Simulation summary

Q: What does DFT (PBEsol) give for a neutral Y self-interstitial in Y₄FeGa₁₂ in Im3̄m, #229 (pure-element reservoirs, 34-atom supercell) (remark: doubtful)?
A: The formation energy is 2.6 eV.

Task: estimate the TM result for a neutral Ga vacancy (10-fold site) in CuGa5 in I4/mcm (24-atom cell, Cu-rich) (remark: doubtful: it includes the strain energy of another functional's geometry).
Answer: formation energy 0.3 eV

Task: estimate the DFT (PBEsol) result for a neutral V-on-Nb antisite in Nb2VW in P4/mmm (32-atom cell, from the pure elements) (remark: not the ground state; doubtful).
Answer: formation energy 0.2 eV

Task: estimate the DFT-LDA result for a neutral Ge antisite on the Ni site in nickel digermanide in Fm3̄m, #225 (24-atom supercell, Ni-rich conditions) (remark: doubtful: it includes the strain energy of another functional's geometry).
Answer: formation energy 2.0 eV

Q: What does r²SCAN+SOC give for a neutral Hf vacancy (17-fold site) in Hf5Ge3N in P63/mcm (36-atom cell, from the pure elements) (remark: doubtful: it includes the strain energy of another functional's geometry)?
A: The formation energy is 3.5 eV.

Task: estimate the r2SCAN meta-GGA result for a neutral Ga self-interstitial in InGaAl₃P₅ in Cm, #8 (pure-element reservoirs, 30-atom supercell).
Answer: formation energy 3.6 eV

Task: estimate the r2SCAN meta-GGA result for neutral interstitial N in AuCu₁₄Zn in Amm2, #38 (pure-element reservoirs, 48-atom supercell).
Answer: formation energy 1.6 eV

Q: What does SCAN+rVV10 give for a neutral Cd monovacancy (site 2 of 5) in Cd₅Hg₂Se₇ in P1, #1 (pure-element reservoirs, 28-atom supercell) (remark: doubtful: it includes the strain energy of another functional's geometry)?
A: The formation energy is 3.5 eV.

Task: estimate the DFT (PBEsol) result for a neutral Cu monovacancy (next to 3 Ag and 9 Cu) in Ag₃Cu₂Al₃ in P3m1, #156 (pure-element reservoirs, 32-atom supercell).
Answer: formation energy 0.9 eV

Q: What does AM05 give for a neutral Ti monovacancy in titanium monotelluride in I4₁md, #109 (36-atom supercell, Te-rich conditions) (remark: doubtful: it includes the strain energy of another functional's geometry)?
A: The formation energy is 0.1 eV.

Q: What does MACE-MPA-0 (machine-learned potential) give for a neutral Au monovacancy (11-fold site) in Au₄AgCu₂ in Pbam, #55 (pure-element reservoirs, 28-atom supercell)?
A: The formation energy is 0.9 eV.

Q: What does HSE06 hybrid DFT give for a neutral Pd monovacancy (site 2 of 5) in WMnPd₁₄ in P4/mmm, #123 (pure-element reservoirs, 32-atom supercell) (remark: doubtful: it includes the strain energy of another functional's geometry)?
A: The formation energy is 1.6 eV.

Task: estimate the r2SCAN meta-GGA result for a neutral Si monovacancy (next to 4 Si, 2 Ta and 2 Ti) in ZrTiTa₂Si₈ in Amm2, #38 (pure-element reservoirs, 36-atom supercell).
Answer: formation energy 0.4 eV

Task: estimate the r²SCAN-L result for a neutral vanadium antisite on the Si site in Zr₂VSi₂ in P4/mbm, #127 (pure-element reservoirs, 30-atom supercell) (remark: doubtful: it includes the strain energy of another functional's geometry).
Answer: formation energy 3.3 eV

Task: estimate the r²SCAN+D3(BJ)+SOC result for a neutral Hf antisite on the Rh site in Hf₃Rh₂Al₃ in P6̄2m, #189 (pure-element reservoirs, 24-atom supercell) (remark: doubtful: it includes the strain energy of another functional's geometry).
Answer: formation energy 3.9 eV

Task: estimate the HSE06 hybrid DFT result for a neutral Ag monovacancy in AuAg₂ in I4/mmm, #139 (27-atom supercell, Au-rich conditions) (remark: doubtful: it includes the strain energy of another functional's geometry).
Answer: formation energy 0.6 eV

Task: estimate the BLYP result for a neutral Se monovacancy (site 8 of 8) in Pb₄Cd₃SnSe₈ in Pm, #6 (pure-element reservoirs, 32-atom supercell) (remark: doubtful: it includes the strain energy of another functional's geometry).
Answer: formation energy 2.2 eV

Task: estimate the r²SCAN+rVV10 result for a neutral B interstitial in CaY6Se8 in Fm-3m (60-atom cell, from the pure elements) (remark: doubtful).
Answer: formation energy 2.2 eV

Task: estimate the HSE06 hybrid DFT result for a neutral O monovacancy (site 2 of 2) in YScAs₂O₈ in I4̄m2, #119 (pure-element reservoirs, 48-atom supercell).
Answer: formation energy 2.6 eV

Task: estimate the HSE06 hybrid DFT result for a neutral In antisite on the Au site in AuCuIn₂Sn₄ in P3m1, #156 (pure-element reservoirs, 32-atom supercell) (remark: doubtful: it includes the strain energy of another functional's geometry).
Answer: formation energy 0.7 eV

Q: What does PET-MAD-S 1.6 (machine-learned potential) give for a neutral Rh vacancy in Rh2Cu5 in P-1 (28-atom cell, Cu-rich)?
A: The formation energy is 1.3 eV.

Q: What does r²SCAN+SOC give for a neutral Ta-on-Ir antisite in Ta2NbIr in P42/mmc (32-atom cell, from the pure elements)?
A: The formation energy is 2.1 eV.

Q: What does r2SCAN meta-GGA give for neutral interstitial H in TiTaW₂ in P4mm, #99 (pure-element reservoirs, 32-atom supercell)?
A: The formation energy is -0.7 eV.

Task: estimate the MACE-MPA-0 (machine-learned potential) result for a neutral Sr vacancy in SrScPO in Pmc21 (32-atom cell, from the pure elements).
Answer: formation energy 3.8 eV

Q: What does N12 give for a neutral Cd monovacancy (site 2 of 3) in Cd₃Zn₅S₄Se₄ in P3m1, #156 (pure-element reservoirs, 48-atom supercell) (remark: doubtful: it includes the strain energy of another functional's geometry)?
A: The formation energy is 2.8 eV.

Q: What does r²SCAN+rVV10 give for neutral interstitial F in WMoSe₄ in P6̄m2, #187 (pure-element reservoirs, 24-atom supercell)?
A: The formation energy is 0.0 eV.

Q: What does DFT (PBEsol) give for a neutral Zn monovacancy (site 6 of 7) in CaPdZn₁₁ in P1̄, #2 (pure-element reservoirs, 26-atom supercell)?
A: The formation energy is 1.0 eV.

Task: estimate the DFT (PBEsol) result for a neutral H vacancy (site 1 of 2) in HfSeH2 in R3m (32-atom cell, from the pure elements) (remark: doubtful).
Answer: formation energy 0.7 eV

Task: estimate the DFT (PBEsol) result for a neutral Sc vacancy in ScGe3 in Cmcm (32-atom cell, Ge-rich).
Answer: formation energy 1.6 eV

Task: estimate the DFT-LDA result for a neutral Sn antisite on the Bi site in La₆SnBi in P4/mmm, #123 (pure-element reservoirs, 32-atom supercell) (remark: doubtful: it includes the strain energy of another functional's geometry).
Answer: formation energy 0.3 eV

Q: What does HSE06 hybrid DFT give for a neutral Ru antisite on the Ni site (12-fold site) in La₆RuNi₄Al₃Sn in P6̄m2, #187 (pure-element reservoirs, 30-atom supercell) (remark: doubtful: it includes the strain energy of another functional's geometry)?
A: The formation energy is 0.4 eV.

Task: estimate the DFT (PBEsol) result for a neutral S self-interstitial in Rb₂As₂SSe₃ in P1, #1 (pure-element reservoirs, 32-atom supercell).
Answer: formation energy 0.2 eV